{"formula": "W4CuSi7", "sg": "P4mm", "xc": "r²SCAN", "mass density [g/cc]": 10.23, "signed distance to the hull of all other phases (positive above) [meV atom⁻¹]": 121, "cohesive energy per atom [eV per atom]": 5.86, "N(EF) [per eV per atom]": 0.40}
{"formula": "orthorhombic NaPb₁₄GdS₁₆", "sg": "Fmm2", "xc": "r2SCAN+rVV10", "mass density [g/cc]": 7.21, "signed distance to the hull of all other phases (positive above) [meV atom⁻¹]": 12, "cohesive energy per atom [eV per atom]": 3.89}
{"formula": "Th3ZrO8", "sg": "R-3m", "xc": "r²SCAN", "mass density [g/cc]": 9.21, "signed distance to the hull of all other phases (positive above) [meV atom⁻¹]": 63, "cohesive energy per atom [eV per atom]": 7.85}
{"formula": "ScVO4", "sg": "P2/c", "xc": "r2SCAN+U", "mass density [g/cc]": 4.34, "measured": "ScVO4 (I41/amd): density 3600 kg/m³, or 3.6 g/cm³"}
{"formula": "rhombohedral Zr₃Pb₂C₂", "sg": "R-3m", "xc": "r²SCAN", "mass density [g/cc]": 8.86, "cohesive energy per atom [eV per atom]": 6.10, "N(EF) [per eV per atom]": 0.301}
{"formula": "orthorhombic Zn₂Pt₂W₃MoS₁₆", "sg": "Cmm2", "xc": "r2SCAN+rVV10", "mass density [g/cc]": 4.56, "signed distance to the hull of all other phases (positive above) [meV atom⁻¹]": 259, "cohesive energy per atom [eV per atom]": 4.48}
{"formula": "orthorhombic Ti₇MoN₈", "sg": "Amm2", "xc": "r²SCAN", "mass density [g/cc]": 5.90, "signed distance to the hull of all other phases (positive above) [meV atom⁻¹]": 27, "cohesive energy per atom [eV per atom]": 6.54, "N(EF) [per eV per atom]": 0.32}
{"formula": "hexagonal MnV₂Se₃", "sg": "P-6m2", "xc": "r²SCAN", "mass density [g/cc]": 5.72, "signed distance to the hull of all other phases (positive above) [meV atom⁻¹]": 36, "cohesive energy per atom [eV per atom]": 4.34}
{"formula": "hexagonal Cu₄Sn₃Sb", "sg": "P6₃/mmc", "xc": "r2SCAN+rVV10", "mass density [g/cc]": 8.21, "signed distance to the hull of all other phases (positive above) [meV atom⁻¹]": 9, "cohesive energy per atom [eV per atom]": 3.72, "N(EF) [per eV per atom]": 0.37}
{"formula": "Cr2B", "sg": "I4/mcm", "xc": "GGA-PBEsol", "mass density [g/cc]": 6.96, "signed distance to the hull of all other phases (positive above) [meV atom⁻¹]": -6, "N(EF) [per eV per atom]": 0.85, "measured": "density 6.53 g/cm³ (CuAl2 type, theoretical (X-ray) density)"}
{"formula": "tetragonal SrMg₄Ge₃", "sg": "P4/mmm", "xc": "r²SCAN", "mass density [g/cc]": 3.70, "signed distance to the hull of all other phases (positive above) [meV atom⁻¹]": 0, "cohesive energy per atom [eV per atom]": 3.00, "N(EF) [per eV per atom]": 0.10}
{"formula": "tetragonal Pd₂Hg₂Al", "sg": "I4/mmm", "xc": "r²SCAN", "mass density [g/cc]": 12.27, "signed distance to the hull of all other phases (positive above) [meV atom⁻¹]": 40, "cohesive energy per atom [eV per atom]": 3.00, "N(EF) [per eV per atom]": 0.31}
{"formula": "trigonal Hf₃ZrAsN₄Te", "sg": "P3m1", "xc": "r²SCAN", "mass density [g/cc]": 9.27, "signed distance to the hull of all other phases (positive above) [meV atom⁻¹]": 23, "cohesive energy per atom [eV per atom]": 6.51, "N(EF) [per eV per atom]": 0.15}
{"formula": "tetragonal HoBeSi", "sg": "I4₁md", "xc": "r²SCAN", "mass density [g/cc]": 6.52, "signed distance to the hull of all other phases (positive above) [meV atom⁻¹]": 22, "N(EF) [per eV per atom]": 0.37}
{"formula": "tetragonal TaW₁₀Mo₃As", "sg": "P4/nmm", "xc": "r²SCAN", "mass density [g/cc]": 16.45, "signed distance to the hull of all other phases (positive above) [meV atom⁻¹]": 45, "cohesive energy per atom [eV per atom]": 7.20, "N(EF) [per eV per atom]": 0.42}
{"formula": "tetragonal Sr₂SF₂", "sg": "I4/mmm", "xc": "r2SCAN+rVV10", "mass density [g/cc]": 4.25, "signed distance to the hull of all other phases (positive above) [meV atom⁻¹]": 74, "cohesive energy per atom [eV per atom]": 5.24}
{"formula": "NiRuGa2", "sg": "P4/mmm", "xc": "r²SCAN", "mass density [g/cc]": 9.73, "signed distance to the hull of all other phases (positive above) [meV atom⁻¹]": 10, "cohesive energy per atom [eV per atom]": 4.55, "N(EF) [per eV per atom]": 0.34}
{"formula": "orthorhombic LiRu₂O₄", "sg": "Pnma", "xc": "r²SCAN", "mass density [g/cc]": 6.41, "signed distance to the hull of all other phases (positive above) [meV atom⁻¹]": 74, "cohesive energy per atom [eV per atom]": 4.95, "N(EF) [per eV per atom]": 0.33}
{"formula": "triclinic CuMgTeSe₃O₁₀", "sg": "P1", "xc": "r2SCAN+U+rVV10", "mass density [g/cc]": 4.73, "signed distance to the hull of all other phases (positive above) [meV atom⁻¹]": 37}
{"formula": "In2AlN3", "sg": "Imm2", "xc": "r²SCAN", "mass density [g/cc]": 6.05, "signed distance to the hull of all other phases (positive above) [meV atom⁻¹]": 52, "cohesive energy per atom [eV per atom]": 4.35}
{"formula": "K2Hf2O5", "sg": "C2/m", "xc": "r²SCAN", "mass density [g/cc]": 5.26, "signed distance to the hull of all other phases (positive above) [meV atom⁻¹]": 104, "cohesive energy per atom [eV per atom]": 6.20}
{"formula": "Zr2B3Bi", "sg": "P-6m2", "case": "no spin", "xc": "r2SCAN+rVV10", "mass density [g/cc]": 7.94, "cohesive energy per atom [eV per atom]": 6.42, "N(EF) [per eV per atom]": 0.225}
{"formula": "Ba3AlTe4Br", "sg": "I4/mcm", "xc": "r2SCAN+rVV10", "mass density [g/cc]": 5.35, "signed distance to the hull of all other phases (positive above) [meV atom⁻¹]": 1, "cohesive energy per atom [eV per atom]": 4.21}
{"formula": "monoclinic NaMn₄CoBi₄", "sg": "C2/m", "xc": "r²SCAN", "mass density [g/cc]": 8.31, "signed distance to the hull of all other phases (positive above) [meV atom⁻¹]": 145, "cohesive energy per atom [eV per atom]": 2.82, "N(EF) [per eV per atom]": 0.38}
{"formula": "triclinic CsPd₁₄AgBS₂", "sg": "P1", "xc": "r²SCAN", "mass density [g/cc]": 8.72, "signed distance to the hull of all other phases (positive above) [meV atom⁻¹]": 70, "cohesive energy per atom [eV per atom]": 4.07, "N(EF) [per eV per atom]": 0.73}
{"formula": "monoclinic Cs₃Mo₂O₈", "sg": "C2/c", "xc": "r2SCAN+U", "mass density [g/cc]": 4.28, "signed distance to the hull of all other phases (positive above) [meV atom⁻¹]": 74}
{"formula": "monoclinic Be₃Al₂C₃", "sg": "Cm", "xc": "r²SCAN", "mass density [g/cc]": 2.72, "signed distance to the hull of all other phases (positive above) [meV atom⁻¹]": 106, "cohesive energy per atom [eV per atom]": 5.33}
{"formula": "triclinic HgIn₃₂Sn₈S₃₁", "sg": "P1", "xc": "r²SCAN", "mass density [g/cc]": 4.90, "signed distance to the hull of all other phases (positive above) [meV atom⁻¹]": 17, "cohesive energy per atom [eV per atom]": 3.33}
{"formula": "monoclinic Zn₃GaAl₅Se₁₀S₂", "sg": "C2", "xc": "r2SCAN+rVV10", "mass density [g/cc]": 4.27, "signed distance to the hull of all other phases (positive above) [meV atom⁻¹]": 34, "cohesive energy per atom [eV per atom]": 3.80}
{"formula": "CrGeO5", "sg": "P4/n", "xc": "r2SCAN+rVV10", "mass density [g/cc]": 4.28, "signed distance to the hull of all other phases (positive above) [meV atom⁻¹]": 194, "cohesive energy per atom [eV per atom]": 4.74}
{"formula": "tetragonal KBeSb", "sg": "P4/nmm", "xc": "r2SCAN+rVV10", "mass density [g/cc]": 3.72, "signed distance to the hull of all other phases (positive above) [meV atom⁻¹]": 102, "cohesive energy per atom [eV per atom]": 2.81}
{"formula": "tetragonal AgBe₂AlTe₄", "sg": "I-4", "xc": "r2SCAN+rVV10", "mass density [g/cc]": 5.30, "signed distance to the hull of all other phases (positive above) [meV atom⁻¹]": 30, "cohesive energy per atom [eV per atom]": 3.49}